DFT results

Q: What does r²SCAN+rVV10 give for antimony trisulfide (R-3m) (remark: doubtful: it includes the strain energy of another functional's geometry)?
A: The energy of formation is -0.30 eV/atom.
As measured, Sb2S3 (amorphous, orange) has a formation enthalpy of -151 kJ/mol.

Task: estimate the LDA result for a sheet of HfZr2SnS8 (Cm) (1 layer) (remark: doubtful: it includes the strain energy of another functional's geometry).
Answer: energy of formation -1.40 eV/atom

Q: What does PBE+D3(BJ) give for Mo2SSe3 (P2/m)?
A: The energy of formation is -0.76 eV/atom.

Task: estimate the PBEsol result for A15 Mo3Al.
Answer: energy of formation -0.24 eV/atom

Task: estimate the PBE+D3(BJ) result for CdHfCl6 (R3).
Answer: energy of formation -1.68 eV/atom

Task: estimate the r2SCAN result for Pd2Pt4Ge3 (Amm2) (remark: doubtful: it includes the strain energy of another functional's geometry).
Answer: energy of formation -0.46 eV/atom

Q: What does PET-OMAD-S (machine-learned potential) give for AgCdSb (F-43m)?
A: The energy of formation is 0.01 eV/atom.

Q: What does PBE give for BaSrTi2O6 (Fm-3m)?
A: The energy of formation is -3.11 eV/atom.

Task: estimate the PET-OMat-S (machine-learned potential) result for FeCoB2 (Pmn21).
Answer: energy of formation -0.36 eV/atom

Task: estimate the MACE-MPA-0 (machine-learned potential) result for AgCu3O2 (Cmce).
Answer: energy of formation -0.43 eV/atom

Task: estimate the LDA result for HfZr2N3 (Immm) (remark: doubtful: it includes the strain energy of another functional's geometry).
Answer: energy of formation -2.19 eV/atom

Task: estimate the LDA result for Pb6Se2STe3 (Cm) (remark: doubtful: it includes the strain energy of another functional's geometry).
Answer: energy of formation -0.42 eV/atom

Q: What does RPBE give for Ta2NbCo8Al (C2/m) (remark: doubtful: it includes the strain energy of another functional's geometry)?
A: The energy of formation is -0.23 eV/atom.

Task: estimate the MACE-MPA-0 (machine-learned potential) result for 3R-NbS2 (R3m) (remark: doubtful: it includes the strain energy of another functional's geometry).
Answer: energy of formation -1.00 eV/atom
When NbS2 (phase not stated) is measured, the formation enthalpy is -1.23 eV/atom (298.15 K).

Task: estimate the PBEsol result for GaAlNP (P3m1).
Answer: energy of formation -0.41 eV/atom

Task: estimate the MACE-MPA-0 (machine-learned potential) result for Pt2CoNiCu4Al8 (Fmm2).
Answer: energy of formation -0.49 eV/atom

Q: What does PBE give for AlIn5P2As3Sb (P1)?
A: The energy of formation is -0.24 eV/atom.

Q: What does rSCAN give for PZT 50/50 (I4mm)?
A: The energy of formation is -2.69 eV/atom.

Q: What does PBE give for Co2RhIr (Pmm2)?
A: The energy of formation is 0.03 eV/atom.

Task: estimate the PBE result for B2 MgAu (Pm-3m) (remark: doubtful: it includes the strain energy of another functional's geometry).
Answer: energy of formation -0.60 eV/atom

Q: What does PBE give for HfW3O8 (Pmmm) (remark: doubtful: it includes the strain energy of another functional's geometry)?
A: The energy of formation is -2.13 eV/atom.

Q: What does r2SCAN give for HfTiGe2Si2 (F222) (remark: doubtful: it includes the strain energy of another functional's geometry)?
A: The energy of formation is -0.42 eV/atom.

Q: What does rev-vdW-DF2 give for Mo2S3Se (Cm)?
A: The energy of formation is -0.95 eV/atom.

Task: estimate the PBEsol result for Sn2PbGeSi4O16 (Cm).
Answer: energy of formation -2.05 eV/atom

Task: estimate the r²SCAN+rVV10 result for BiSbSe3 (R3m) (remark: doubtful: it includes the strain energy of another functional's geometry).
Answer: energy of formation -0.35 eV/atom

Task: estimate the r2SCAN result for YLuO3 (R3c) (remark: doubtful: it includes the strain energy of another functional's geometry).
Answer: energy of formation -3.96 eV/atom

Q: What does PBEsol give for Al5InN6 (C2/m)?
A: The energy of formation is -0.98 eV/atom.

Task: estimate the PBE+D3(BJ) result for FeNbTe3 (P21/m).
Answer: energy of formation -0.29 eV/atom

Task: estimate the r2SCAN result for TaMoN2 (Pmm2).
Answer: energy of formation -0.90 eV/atom

Task: estimate the PBE result for PdSeS (P21/c) (remark: doubtful: it includes the strain energy of another functional's geometry).
Answer: energy of formation -0.23 eV/atom

Q: What does r2SCAN give for a 2D form of WTiTe3Se (remark: doubtful: it includes the strain energy of another functional's geometry)?
A: The energy of formation is -0.45 eV/atom.

Q: What does PBEsol give for a 2D form of SnHfPtSe6?
A: The energy of formation is -0.65 eV/atom.